DFT results

With r2SCAN+D3(BJ)-ATM, we obtain for Cu7In intermetallic [Fm-3m] a density of states within about 0.4 eV of the Fermi energy of 0.255 states/eV per atom. With PBEsol, we obtain for Hf4Zr3C7 [R3m] a density of states within about 0.4 eV of the Fermi energy of 0.155 states/eV per atom.